{"compound": "Bi2CoMnO6", "space_group": "R3", "method": "r2SCAN+U", "formation enthalpy [eV per atom]": -1.50}
{"compound": "IrV(BO3)2", "space_group": "R-3", "method": "r2SCAN+U", "formation enthalpy [eV per atom]": -2.16}
{"compound": "InAl3Bi3As", "space_group": "R3m", "method": "r2SCAN", "formation enthalpy [eV per atom]": -0.11}
{"compound": "NbNi4Zn", "space_group": "F-43m", "method": "r2SCAN", "formation enthalpy [eV per atom]": -0.20}
{"compound": "Li2CuSb", "space_group": "Cmcm", "method": "r2SCAN", "formation enthalpy [eV per atom]": -0.46}
{"compound": "AlSiCN", "space_group": "Pmc2_1", "method": "r2SCAN", "formation enthalpy [eV per atom]": -0.94}
{"compound": "K5Sr2O2", "space_group": "P4/mmm", "method": "r2SCAN", "formation enthalpy [eV per atom]": -1.25}
{"compound": "Cr3IrN", "space_group": "Pm-3m", "method": "OFR2", "formation enthalpy [eV per atom]": -0.36}